Calculated properties

cubic YScAuGa (space group P-43m), -0.8% (001) biaxial strain
functional: DFT-PBEsol
cell volume per atom: 20.4 Å^3/atom

Ag3Br2I (space group P-6m2)
functional: MS2
remark: doubtful: it includes the strain energy of another functional's geometry
formation energy: -0.21 eV atom⁻¹

monoclinic Cd5Be3Te8 (space group Cm)
functional: DFT-PBE
conduction-band effective mass: 0.11 m₀

rhombohedral Zn3InScO6 (space group R3m)
functional: DFT (r2SCAN)
cell volume per atom: 12.6 Å^3/atom

triclinic ordered In4Sn0.5Si0.5O8 (space group P-1), P = 6 GPa
functional: DFT-PBEsol
remark: doubtful
hole conductivity effective mass (directional harmonic mean): 7.869 m₀

monoclinic MgCd2Se3 (space group P21), +0.5% uniaxial strain parallel to [010]
functional: DFT (r2SCAN)
lattice constant a: 4.293 Å
lattice parameter b: 6.987 Å
cell parameter along the c axis: 11.41 Å
mass density: 4.802 g/cm³
mean nearest-neighbour distance: 2.603 Å
smallest first-neighbour distance of cadmium: 2.653 Å

tetragonal Ge2SiN4 (space group I-42d), +1.5% uniaxial strain parallel to [100]
functional: DFT-PBE
energy relative to the unstrained structure: 1.382 meV atom⁻¹
axial stress under uniaxial loading (tensile positive): 2.800 GPa

tetragonal ordered Sc0.5In0.5N (space group P4/mmm)
functional: DFT-PBE
B0: 178 GPa

tetragonal AlSi2TaO8 (space group I-4m2)
functional: revTPSS
remark: doubtful: it includes the strain energy of another functional's geometry
formation energy: -2.75 eV atom⁻¹

hexagonal B6N5As (space group P-62m)
functional: GFN1-xTB (tight binding)
B0: 129 GPa

GeBiSbSe4, two-dimensional crystal
functional: DFT (r2SCAN)
remark: doubtful
electron affinity: 5.58 eV

tetragonal ordered Sr0.5Ca0.5ZrO3 (space group P4/mmm)
functional: LDA+U
conduction-band effective mass: 0.49 m₀